Simulation summary

PBEsol+DMFT run on Ru2AgCuNi2 [Pm] finished: maximum long-time d-shell magnetic moment in the paramagnetic phase = 0.449 μB, maximum equal-time d-shell moment = 1.604 μB, quasiparticle mass enhancement factor m*/mb = 1.577
LDA run on HfTiSnS6 [R3], atomically thin sheet, 1L (remark: doubtful: it includes the strain energy of another functional's geometry) finished: formation energy = -1.08 eV/atom
PBEsol run on (100) Ti2Ga3 surface [P4/m], 9.3 Å slab finished: E_surf = 1.77 J m⁻²
HSE06 run on A15 V3Ir [Pm-3n] finished: density of states within about 0.4 eV of the Fermi energy = 0.406 states/eV per atom
SCAN run on LiCoC4O4 [P-43m], substitutional B on the C site, doped with 25% boron finished: total magnetic moment per cell = 1 μB, maximum site-projected spin moment = 0.536 μB
r2SCAN run on (100) InAlAsSb surface [Pmn21], 10.8 Å slab finished: E_vac − E_VBM = 5.21 eV
PBEsol run on Ga6AlP3As4 [Imm2], neutral As antisite on the P site (site 3 of 3), supercell size: 28 atoms finished: computed largest energy gap near the Fermi level = 1.104 eV, computed occupied-unoccupied gap = 1.104 eV
GAM run on Ag3Cu2Al [P3m1], neutral missing Cu atom (site 1 of 2), supercell size: 24 atoms finished: density of states within about 0.4 eV of the Fermi energy = 0.277 states/eV per atom
PBEsol run on Sc10In3Te3 [P-62m], neutral Sc antisite on the In site, 32-atom cell, chemical potentials of the pure elements finished: energy of formation = 2.24 eV
BEEF-vdW run on (110) Hf3TaNi2 surface [Fmm2], 6.6 Å slab finished: density of states within about 0.2 eV of the Fermi energy = 1.085 states/eV per atom
SevenNet-0 (machine-learned potential) run on MgZn2CdO4 [Pmmm] finished: Debye temperature from elastic constants = 454.4 K
r2SCAN run on PdAgO2 [C2/m], neutral Pd vacancy (4-fold site), 24-atom cell, from the pure elements finished: energy of formation = 2.41 eV
HSE06 run on (100) YCo2BGe surface [I4mm], 3.7 Å slab finished: workfunction = 3.89 eV
HSE06 run on In3B3P5As [P3m1], Si substituting for B (next to 3 As and 1 P), 1 in 9 finished: energy of substitution = -0.19 eV
PBEsol run on Ag3GeTe4 [Pmn21] finished: computed bandgap energy = 0.00 eV
PBEsol run on MnPdCo3Ni3 [Pm] finished: computed bandgap energy = 0.00 eV
r²SCAN+rVV10 run on Fe8Pt3Ni [Pmmm] finished: density of states within about 0.4 eV of the Fermi energy = 0.648 states/eV per atom, spin polarisation in the vicinity of the Fermi level = -64.00 %, maximum site-projected spin moment = 3.181 μB
PET-OMat-S+D3(BJ) (machine-learned potential) run on ordered Cd0.6Hg0.4Te [Cm], neutral missing Te atom (next to 3 Cd and 1 Hg), 30-atom cell, chemical potentials of the pure elements finished: energy of formation = 1.67 eV
r2SCAN run on Co2AgCu [R-3m] finished: volume = 12.9 Å³/atom
PBEsol run on CrZrCN [R3m], (11-20) surface, 4.7 Å film (remark: not the ground state) finished: E_surf = 2.64 J m⁻²
HISS run on In2GaTeSe2 [Cm], atomically thin sheet, 1L (remark: doubtful) finished: electron affinity χ = 3.75 eV
HSE06 run on CoCNO2H5Cl2 [C2/c], neutral missing Co atom, supercell size: 48 atoms finished: computed occupied-unoccupied gap = 2.017 eV, total magnetic moment per cell = 11 μB, maximum site-projected spin moment = 3.071 μB
HSEsol run on MgC2, (110) film, about 14 Å thick, with Si for the outermost C finished: E_vac − E_VBM = 5.99 eV
PBEsol run on BaIr2Sn2 [I4/mmm], (101) surface, 12.5 Å film finished: workfunction = 3.81 eV